Simulation summary

DFT-r2SCAN gives LiO3 (P42/ncm) an E_form of -0.6 eV atom⁻¹.